DFT results

the gas-phase dissociative electron attachment e⁻ + TiH(NHMe)3 → Ti(NHMe)3 + H⁻ was studied in B2GP-PLYP-D3(BJ)//ωB97X-D3(BJ) (remark: not checked against measurements), where its thermochemical threshold energy at 0 K equals 2.30 eV. dissociative electron attachment to gas-phase InH2F yielding InH2⁻ + F was studied in ωB97M-V//ωB97X-D3(BJ) (remark: not checked against measurements), where its thermochemical threshold energy at 0 K equals 3.74 eV. Within PBE0-D3(BJ)//ωB97X-D3(BJ), the gas-phase dissociative electron attachment e⁻ + BH2Me → BHMe⁻ + H (remark: not checked against measurements) is found to have a thermochemical threshold energy at 0 K of 4.38 eV. the gas-phase dissociative electron attachment e⁻ + ZrCl3(NMe2) → ZrCl2(NMe2)⁻ + Cl was studied in PBE0-D3(BJ)//ωB97X-D3(BJ) (remark: not checked against measurements), where its thermochemical threshold energy at 0 K equals 4.29 eV. the gas-phase dissociative electron attachment e⁻ + MgCl(NHMe) → Mg(NHMe) + Cl⁻ was studied in r²SCAN-D4//ωB97X-D3(BJ) (remark: not checked against measurements), where its thermochemical threshold energy at 0 K equals 1.19 eV. Within r²SCAN-D4//ωB97X-D3(BJ), the gas-phase dissociative ionization e⁻ + MnMe(CO)4 → MnMe(CO)3 + CO⁺ + 2 e⁻ (remark: not checked against measurements; a ground state's spin is unsure) is found to have a thermochemical threshold energy at 0 K of 15.42 eV. the gas-phase ion-pair formation e⁻ + ZnMe(SMe) → Zn(SMe)⁺ + CH3⁻ + e⁻ was studied in r²SCAN-D4//ωB97X-D3(BJ) (remark: not checked against measurements), where its thermochemical threshold energy at 0 K equals 10.93 eV. the electron-induced dipolar dissociation of gaseous GeHFCl into F⁻ and GeHCl⁺ was studied in r²SCAN-D4//ωB97X-D3(BJ) (remark: not checked against measurements), where its thermochemical threshold energy at 0 K equals 9.97 eV. Within CCSD(T)//ωB97X-D3(BJ), the gas-phase ion-pair formation e⁻ + PHCl2 → PCl2⁺ + H⁻ + e⁻ (remark: not checked against measurements) is found to have a thermochemical threshold energy at 0 K of 10.93 eV. the gas-phase negative-ion formation process InI + e⁻ → I + In⁻ was studied in B2GP-PLYP-D3(BJ)//ωB97X-D3(BJ) (remark: not checked against measurements; an atom's spin-orbit lowering may be too small), where its thermochemical threshold energy at 0 K equals 3.08 eV. the gas-phase dissociative electron attachment e⁻ + RhCl4 → RhCl3 + Cl⁻ was studied in ωB97M-V//ωB97X-D3(BJ) (remark: not checked against measurements; a ground state's spin is unsure), where its thermochemical threshold energy at 0 K equals -1.82 eV. the F⁻ + CF3CHCH⁺ ion-pair channel of gas-phase CF3CH=CHF under electron impact (parent molecule: (E)-1,3,3,3-tetrafluoropropene) was studied in ωB97M-V//ωB97X-D3(BJ) (remark: not checked against measurements), where its thermochemical threshold energy at 0 K equals 11.19 eV. the dissociative (e,2e) reaction of gas-phase RuOF3 leading to neutral RuF3 and the O⁺ ion was studied in ωB97M-V//ωB97X-D3(BJ) (remark: not checked against measurements), where its thermochemical threshold energy at 0 K equals 17.51 eV. Within r²SCAN-D4//ωB97X-D3(BJ), the gas-phase ion-pair formation e⁻ + MoO2Cl(OH) → MoO2Cl⁺ + OH⁻ + e⁻ (remark: not checked against measurements) is found to have a thermochemical threshold energy at 0 K of 12.28 eV. H⁻ production by DEA to gas-phase TeH(SiH3) with Te(SiH3) as the neutral fragment was studied in CCSD(T)//ωB97X-D3(BJ) (remark: not checked against measurements), where its thermochemical threshold energy at 0 K equals 1.99 eV. Within CCSD(T)//ωB97X-D3(BJ), the gas-phase dissociative ionization e⁻ + TiCl2(NH2)2 → TiCl(NH2)2⁺ + Cl + 2 e⁻ (remark: not checked against measurements; some of this molecule's thresholds have a large triples correction) is found to have a thermochemical threshold energy at 0 K of 11.54 eV. Within CCSD(T)//ωB97X-D3(BJ), electron-impact cracking of SeH(SH) gas to Se(SH)⁺ + H + 2e⁻ (remark: not checked against measurements; a ground state's spin is unsure) is found to have a thermochemical threshold energy at 0 K of 11.96 eV. Within B2GP-PLYP-D3(BJ)//ωB97X-D3(BJ), the gas-phase dissociative ionization e⁻ + Ru(CO)4(CNMe) → Ru(CO)4⁺ + CNMe + 2 e⁻ (CNMe: methyl isocyanide) (remark: not checked against measurements) is found to have a thermochemical threshold energy at 0 K of 9.55 eV. the gas-phase dissociative electron attachment e⁻ + SBr → S + Br⁻ was studied in ωB97M-V//ωB97X-D3(BJ) (remark: not checked against measurements), where its thermochemical threshold energy at 0 K equals -0.73 eV. Within ωB97M-V//ωB97X-D3(BJ), O⁻ production by DEA to gas-phase ReOF3 with ReF3 as the neutral fragment (remark: not checked against measurements) is found to have a thermochemical threshold energy at 0 K of 4.52 eV. Within r²SCAN-D4//ωB97X-D3(BJ), the gas-phase dissociative ionization e⁻ + BH3(PMe3) → BH3 + PMe3⁺ + 2 e⁻ (remark: not checked against measurements) is found to have a thermochemical threshold energy at 0 K of 9.37 eV. F⁻ production by DEA to gas-phase OsF2 with OsF as the neutral fragment was studied in CCSD(T)//ωB97X-D3(BJ) (remark: not checked against measurements; includes a large, rough spin-orbit shift), where its thermochemical threshold energy at 0 K equals 1.83 eV. the electron-induced dipolar dissociation of gaseous IrOBr4 into Br⁻ and IrOBr3⁺ was studied in PBE0-D3(BJ)//ωB97X-D3(BJ) (remark: not checked against measurements), where its thermochemical threshold energy at 0 K equals 7.15 eV. the gas-phase dissociative ionization e⁻ + NiBr2 → NiBr⁺ + Br + 2 e⁻ was studied in B2GP-PLYP-D3(BJ)//ωB97X-D3(BJ) (remark: not checked against measurements; a ground state's spin is unsure), where its thermochemical threshold energy at 0 K equals 12.19 eV. Within r²SCAN-D4//ωB97X-D3(BJ), Cl⁻ production by DEA to gas-phase ZnCl(O2CH) with Zn(O2CH) as the neutral fragment (remark: not checked against measurements) is found to have a thermochemical threshold energy at 0 K of 0.78 eV. the dissociative (e,2e) reaction of gas-phase InF2Br leading to neutral InFBr and the F⁺ ion was studied in ωB97M-V//ωB97X-D3(BJ) (remark: not checked against measurements), where its thermochemical threshold energy at 0 K equals 21.85 eV. Within ωB97M-V//ωB97X-D3(BJ), the gas-phase dissociative ionization e⁻ + SiMe3F → SiMe3 + F⁺ + 2 e⁻ (remark: not checked against measurements) is found to have a thermochemical threshold energy at 0 K of 24.36 eV. Within r²SCAN-D4//ωB97X-D3(BJ), the gas-phase dissociative ionization e⁻ + GeCl3(StBu) → GeCl3 + StBu⁺ (rearranged) + 2 e⁻ (remark: not checked against measurements) is found to have a thermochemical threshold energy at 0 K of 9.16 eV. the gas-phase dissociative ionization e⁻ + Ca(OH)2 → Ca(OH) + OH⁺ + 2 e⁻ was studied in B2GP-PLYP-D3(BJ)//ωB97X-D3(BJ) (remark: not checked against measurements), where its thermochemical threshold energy at 0 K equals 17.51 eV. the gas-phase dissociative electron attachment e⁻ + HfCpBr3 → HfCpBr2 + Br⁻ was studied in B2GP-PLYP-D3(BJ)//ωB97X-D3(BJ) (remark: not checked against measurements), where its thermochemical threshold energy at 0 K equals 1.24 eV. the gas-phase dissociative ionization e⁻ + Ru(EtCp)(CO)2 → Ru(EtCp)(CO)⁺ + CO + 2 e⁻ was studied in r²SCAN-D4//ωB97X-D3(BJ) (remark: not checked against measurements), where its thermochemical threshold energy at 0 K equals 8.95 eV. Within PBE0-D3(BJ)//ωB97X-D3(BJ), the gas-phase ion-pair formation e⁻ + BCl2Br → BClBr⁺ + Cl⁻ + e⁻ (remark: not checked against measurements) is found to have a thermochemical threshold energy at 0 K of 8.79 eV.